DFT results

When A15 V3Pd (Pm-3n) is calculated with r2SCAN meta-GGA, the average DOS within approximately ±0.2 eV of the Fermi level is 1.502 states/eV per atom, the Hill shear modulus is 88.80 GPa, the Young's modulus (Voigt–Reuss–Hill average) is 233.9 GPa, the single-crystal elastic constant C11 is 384.7 GPa, the single-crystal elastic constant C12 is 126.9 GPa and the single-crystal elastic constant C44 is 68.94 GPa. We ran HSE06 hybrid DFT on CdBiAsO5 (P-1) and found that its volume is 14.9 Å3/atom. We ran DFT (PBEsol) on ScInAl2O6 (Cm) and found that its lowest zone-centre optic mode frequency (negative when imaginary) is 93.12 cm^-1, its average high-frequency dielectric constant is 4.058 and its orientationally averaged refractive index in the long-wavelength limit is 2.014. We ran PBEsol+DMFT on C12H10CuN12 (P-1) (biaxial ε_∥ = -1.5%, (001) plane) and found that its maximum PM-phase persistent d-shell moment is 0.710 μ_B and its maximum instantaneous local moment of a d shell is 0.871 μ_B. When ScRhGaAl4 (P4/mmm) is calculated with HSE06 hybrid DFT, the volume is 16.8 Å3/atom. We ran DFT (PBEsol) on Tl2Al2Se3S (Pm) and found that its crystallographic density D_x is 5.148 g cm⁻³, its average nearest-neighbour interatomic distance is 2.527 angstrom, its b-axis lattice constant is 5.951 angstrom and its average Tl-site bond length (12 nearest neighbors) is 3.639 angstrom. We ran r2SCAN meta-GGA on Cu2CdSiTe4 (Aem2) and found that its average DOS within approximately ±0.4 eV of the Fermi level is 0.244 states/eV per atom, its Hill shear modulus is 18.86 GPa, its Young's modulus (Voigt–Reuss–Hill average) is 50.18 GPa, its Poisson's ratio (Hill) is 0.330, its aggregate compressional wave velocity V_P is 3.613 km s⁻¹ and its polycrystalline transverse sound velocity is 1.818 km s⁻¹. We ran r2SCAN meta-GGA on Cu2ZnSiSSe3 (P1) and found that its electron band mass is 0.16 mₑ.